At the HSE06 hybrid DFT level, orthorhombic ordered AlP0.625As0.375 [Amm2] shows a formation energy of -0.7 eV atom⁻¹.
At the DFT (PBEsol) level, rhombohedral Sc-Rh-Co-Hg compound Sc4RhCo2Hg [R-3m] ((0001) in-plane biaxial strain of -1.2%) shows a D(E) averaged from about 0.2 eV below to about 0.2 eV above EF of 0.637 states/eV per atom, a near-EF spin polarization of -4.00 %, a highest spin moment of any atom of 0.289 μB, a strain energy Es of 2.664 meV per atom and a mean in-plane stress (negative in compression) of -2.116 GPa.